First-principles data

At the TM level, a freestanding sheet of VOBr2 (Immm) (1-layer slab) shows a largest spin moment on one atom of 1.031 μB.
At the DD-r2SCANH level, YBa2B2O6Cl (P21/m) shows a calculated widest gap near the Fermi level of 7.461 eV and a calculated gap between filled and empty levels of 7.461 eV.
At the DFT-r2SCAN level, the Al_{Zn} defect in ZnRh3La2 (R-3m) (1/4 substitution) shows a substitution energy of -0.97 eV.
At the r2SCAN+D3(BJ) level, the In_{Zn} defect (4-fold site) in Ga4Zn3AgY2 (P-4m2) (1/12 substitution) shows a density of states within about 0.4 eV of the Fermi level of 0.300 states/eV per atom.
According to DFT-HSE06, MoNb5 (P4/mmm) has a density of states within about 0.2 eV of the Fermi level of 0.982 states/eV per atom.
At the DFT-PBEsol level, a neutral Mg vacancy in Mg3Y3IrPt2 (P31m) (27-atom cell) shows a density of states within about 0.4 eV of the Fermi level of 0.624 states/eV per atom.
According to r2SCAN+rVV10, CoCu3Sn6 (P21/c) has a density of states within about 0.4 eV of the Fermi level of 0.442 states/eV per atom.
At the DFT-r2SCAN level, the (110) surface of TaCu2Al (P4mm) (9.9 Å film) shows a work function of 4.39 eV.
At the DFT-PBEsol level, CdAg2GeSe3Te (Amm2) shows a formation energy of -0.18 eV per atom.
According to DFT-HSE06, LiNbWO6 (P-421m) has a calculated smallest direct gap of 3.952 eV.
According to DFT-PBEsol, Ni9Mn3Pd2Fe (Imm2) has a mean distance from Pd to its 12 nearest neighbours of 2.565 Å.
According to MS-PBEl, the Si_{Ge} defect (next to 6 Os and 3 Sc) in OsScGe (P-62m) (1/9 substitution) (remark: doubtful: it includes the strain energy of another functional's geometry) has a substitution energy of -0.96 eV.
According to DFT-HSE06, a neutral H interstitial in Sr2AgSn5 (I4mm) (32-atom cell, from the pure elements) (remark: doubtful: it includes the strain energy of another functional's geometry) has a formation energy of 0.17 eV.
According to r2SCAN+D3(BJ)-ATM, the Rb_{Sr} defect in CuSrO2 (Cmcm) (1/8 substitution) has a substitution energy of 3.45 eV.
According to PET-OMat-S (machine-learned potential), Ni3Co (Imm2) has a volume of 10.8 Å³ per atom.
At the r2SCAN+rVV10+SOC level, the (010) face of SnCa2Te3 (Immm) (9.5 Å thick layer) (remark: doubtful: it includes the strain energy of another functional's geometry) shows a surface energy of 0.44 J/m².